When Cr$_{4}$NiGaC$_{2}$ (space group #187) (+0.75% [11$\bar{2}$0] uniaxial strain) is calculated with r2SCAN, the DOS near E$_{F}$ (about ±0.2 eV) is 0.960 states/eV per atom, the ΔE vs. the undeformed cell is 0.566 meV/atom and the applied uniaxial stress (σ > 0 for tension) is 2.337 GPa.

We ran PBEsol+SOC on Mn$_{3}$Co$_{4}$Ga (space group #123) and found that its DOS near E$_{F}$ (about ±0.2 eV) is 0.713 states/eV per atom, its max. atomic spin moment m$_{s}$ is 2.723 Bohr magnetons and its highest atom-resolved orbital moment m$_{L}$ in absolute value is 0.030 Bohr magnetons.

When BiHf5N4 (space group C2/m) (on the lattice of ScHf5N4) is calculated with TM, the DOS near E$_{F}$ (about ±0.2 eV) is 0.518 states/eV per atom.

When ZrNi$_{4}$Sb (space group #216) (+2.4% (001) biaxial strain) is calculated with SOGGA, the DOS near E$_{F}$ (about ±0.2 eV) is 0.670 states/eV per atom, the near-E$_{F}$ spin polarization is -33.03 % and the max. atomic spin moment m$_{s}$ is 0.242 Bohr magnetons.

When YScAu$_{2}$Si$_{2}$ (space group #156) (at 12 GPa) is calculated with WC, the DOS near E$_{F}$ (about ±0.2 eV) is 0.358 states/eV per atom.

When Co$_{3}$Pd (space group #59) is calculated with r2SCAN, the DOS near E$_{F}$ (about ±0.2 eV) is 0.543 states/eV per atom, the near-E$_{F}$ spin polarization is -59.85 %, the G$_{VRH}$ is 79.33 GPa, the E$_{Hill}$ is 210.9 GPa, the max. atomic spin moment m$_{s}$ is 2.028 Bohr magnetons and the ν (Hill average) is 0.329.

When Ca$_{2}$BiI (space group #123) is calculated with PBEsol, the DOS near E$_{F}$ (about ±0.2 eV) is 0.120 states/eV per atom, the G$_{VRH}$ is 17.87 GPa, the E$_{Hill}$ is 45.24 GPa, the elastic stiffness coefficient c$_{11}$ is 48.00 GPa, the elastic stiffness coefficient c$_{12}$ is 31.29 GPa and the elastic stiffness coefficient c$_{13}$ is 8.96 GPa.

When Co$_{2}$C (dicobalt carbide) (space group #58) (-1.5% [100] uniaxial strain) is calculated with r²SCAN-L (remark: doubtful: the average over energy may be far from the value at the Fermi level itself, and can even change the other way), the DOS near E$_{F}$ (about ±0.2 eV) is 0.909 states/eV per atom.

We ran PBEsol on Zr$_{4}$GeCdC$_{2}$ (space group #187) and found that its DOS near E$_{F}$ (about ±0.2 eV) is 0.523 states/eV per atom.

We ran r2SCAN on Mn2FeCoC4 (space group I-4) (on the lattice of Mn2FeCoN4) and found that its DOS near E$_{F}$ (about ±0.2 eV) is 0.544 states/eV per atom, its near-E$_{F}$ spin polarization is 3.68 % and its max. atomic spin moment m$_{s}$ is 1.285 Bohr magnetons.

We ran vdW-DF-cx on TiNbMoCo (space group #44) and found that its DOS near E$_{F}$ (about ±0.2 eV) is 1.181 states/eV per atom and its Fermi-surface average of v$_{F}$ is 2.786 10⁵ m/s.

When Mo3Sb (space group Pm-3n) (+3% biaxial strain in the (001) plane) is calculated with MS-B86bl, the DOS near E$_{F}$ (about ±0.2 eV) is 0.723 states/eV per atom.